First-principles data

According to r²SCAN, Sr2AuIn8 (space group P4/mmm) has an electrons per atom (filled shells, Au 5d) of 9.5, a band centre from the Fermi level (filled shells, Au 5d) of -5.38 eV, an electrons per atom (filled shells, In 5s) of 1.3, a band centre from the Fermi level (filled shells, In 5s) of -5.15 eV, an electrons per atom (filled shells, In 5p) of 2.1 and a band centre from the Fermi level (filled shells, In 5p) of -2.76 eV.
According to r²SCAN, tetragonal Au4MgSn3Sr2 (space group P-4m2, no. 115) has a mean Bader charge (Sr) of 1.44 e, a mean Bader charge (Mg) of 1.52 e, a mean Bader charge (Au) of -1.26 e and a mean Bader charge (Sn) of 0.22 e.
At the r²SCAN level, SrCu2O3 (space group Cmmm) shows a gap slope with pressure of 3.5 meV/GPa, a theoretical gap slope with log volume of -0.32 eV, a theoretical least direct gap slope with log volume of -0.39 eV, a log moment slope with log volume of 0.08 and a hydrostatic bulk modulus of 89.6 GPa.
At the r²SCAN level, orthorhombic BaCaGa4 (space group Imm2, no. 44) shows a formation energy of -0.53 eV/atom.